Formula	Symmetry	Theory	Remark	Energy of mixing from ZnGeTe and ZnGeSe in the P3m1 structure [meV/atom]
Zn4Ge4Te3Se	P3m1	vdW-DF3-opt2	doubtful: the cell and its end members may not have kept one structure	6.454